First-principles data

CsK2Co3Se6 (C2/m); PET-OMat-S (machine-learned potential); GH 25.93 GPa; Hill-averaged Young's modulus 66.12 GPa; ω_max(Γ) of the simulation cell 255.1 cm-1; excess enthalpy over a mechanical mixture of R-3m KCoSe2 and R-3m CsCoSe2 9.018 meV atom⁻¹; νH 0.275; aggregate compressional wave velocity VP 3.987 km s⁻¹
Cs3TlF4 (R3m), +2% equibiaxial strain in (0001), other strain components zero; r²SCAN; energy difference ΔE with respect to the unstrained lattice 3.162 meV atom⁻¹; average in-plane stress (tensile positive) 0.914 GPa
Pb4SSeTe2 (R-3m); PET-MAD-S 1.6 (machine-learned potential); GH 22.91 GPa; Hill-averaged Young's modulus 58.70 GPa; c11 74.04 GPa; c12 25.19 GPa; c13 35.28 GPa; c33 63.35 GPa
LiCa4B3N6 (Im-3m); HSE (remark: without LO-TO splitting); highest optical phonon frequency at Γ 1775 cm-1
HfPb2O6 (P-31m); r²SCAN; mass per unit volume 9.633 g/cm³; average distance from each atom to its closest neighbor 2.123 angstrom; length of lattice vector a 5.476 angstrom; cell parameter along the c axis 4.573 angstrom; average Pb-site bond length (6 nearest neighbors) 2.178 angstrom
HfSn2Te6 (P-3m1), +1% equibiaxial strain in (0001); DFT-LDA; calculated band gap 0.00 eV
antiperovskite La3InO (Pm-3m), +2.25% strain applied along the [110] axis; SevenNet-l3i5 (machine-learned potential); average volume per atom 26.9 Å^3/atom
TaMoIr2 (Pmmm); r²SCAN; density of states N(E) averaged over approximately EF ± 0.2 eV 0.716 states/eV per atom; mean Fermi velocity ⟨vF⟩ 5.499 10⁵ m/s; Drude plasma energy ħω_p averaged over directions 7.339 eV; bulk resistivity × MFP, directional mean 6.726 10⁻¹⁶ Ω m²